DFT results

Magnéli phase V$_5$O$_9$ (space group P$\bar{1}$) was studied in r²SCAN+U, where its root-mean-square displacement of V along one axis at 0 K equals 0.038 angstrom and its root-mean-square displacement of O along one axis at 0 K equals 0.054 angstrom.

Within r2SCAN, cubic Sn1 V3 (space group Pm$\bar{3}$n) is found to have a root-mean-square displacement of V along one axis at 0 K of 0.042 angstrom and a root-mean-square displacement of Sn along one axis at 0 K of 0.033 angstrom.

NaCoF3 (space group Pnma) was studied in r²SCAN+U, where its root-mean-square displacement of Na along one axis at 0 K equals 0.069 angstrom, its root-mean-square displacement of Co along one axis at 0 K equals 0.041 angstrom and its root-mean-square displacement of F along one axis at 0 K equals 0.066 angstrom.

cubic Ag1 Ba2 O6 Ta1 (space group Fm$\bar{3}$m) was studied in r2SCAN, where its root-mean-square displacement of Ag along one axis at 0 K equals 0.031 angstrom, its root-mean-square displacement of Ba along one axis at 0 K equals 0.036 angstrom, its root-mean-square displacement of Ta along one axis at 0 K equals 0.027 angstrom and its root-mean-square displacement of O along one axis at 0 K equals 0.063 angstrom.

rhombohedral Fe1 Mg2 O6 Sb1 (space group R3) was studied in r²SCAN+U, where its root-mean-square displacement of Mg along one axis at 0 K equals 0.049 angstrom, its root-mean-square displacement of Fe along one axis at 0 K equals 0.038 angstrom, its root-mean-square displacement of Sb along one axis at 0 K equals 0.028 angstrom and its root-mean-square displacement of O along one axis at 0 K equals 0.052 angstrom.

Within r²SCAN+rVV10, trigonal Mo1 Se2 Te2 W1 (space group P3m1) is found to have a root-mean-square displacement of W along one axis at 0 K of 0.029 angstrom, a root-mean-square displacement of Mo along one axis at 0 K of 0.033 angstrom, a root-mean-square displacement of Te along one axis at 0 K of 0.033 angstrom and a root-mean-square displacement of Se along one axis at 0 K of 0.037 angstrom.

Within r2SCAN, cubic Eu1 Fe4 P12 (space group Im$\bar{3}$) is found to have a root-mean-square displacement of Eu along one axis at 0 K of 0.034 angstrom, a root-mean-square displacement of Fe along one axis at 0 K of 0.034 angstrom and a root-mean-square displacement of P along one axis at 0 K of 0.043 angstrom.

Within r²SCAN+U, trigonal Mn1 O6 Pd1 Te1 (space group P$\bar{3}$1c) is found to have a root-mean-square displacement of Mn along one axis at 0 K of 0.044 angstrom, a root-mean-square displacement of Pd along one axis at 0 K of 0.029 angstrom, a root-mean-square displacement of Te along one axis at 0 K of 0.029 angstrom and a root-mean-square displacement of O along one axis at 0 K of 0.053 angstrom.

Within r²SCAN+U, rhombohedral Ni5 O15 Sr6 (space group R32) is found to have a root-mean-square displacement of Sr along one axis at 0 K of 0.041 angstrom, a root-mean-square displacement of Ni along one axis at 0 K of 0.036 angstrom and a root-mean-square displacement of O along one axis at 0 K of 0.057 angstrom.

Within r2SCAN, MnCoSb (space group Fm-3m) is found to have a root-mean-square displacement of Mn along one axis at 0 K of 0.045 angstrom, a root-mean-square displacement of Co along one axis at 0 K of 0.039 angstrom and a root-mean-square displacement of Sb along one axis at 0 K of 0.034 angstrom.

Within r2SCAN, triclinic Ca1 O4 Ru1 (space group P$\bar{1}$) is found to have a root-mean-square displacement of Ca along one axis at 0 K of 0.050 angstrom, a root-mean-square displacement of Ru along one axis at 0 K of 0.035 angstrom and a root-mean-square displacement of O along one axis at 0 K of 0.060 angstrom.

orthorhombic C1 Cs1 N1 Se1 (space group Pnma) was studied in r²SCAN+rVV10, where its root-mean-square displacement of Cs along one axis at 0 K equals 0.052 angstrom, its root-mean-square displacement of C along one axis at 0 K equals 0.071 angstrom, its root-mean-square displacement of N along one axis at 0 K equals 0.084 angstrom and its root-mean-square displacement of Se along one axis at 0 K equals 0.060 angstrom.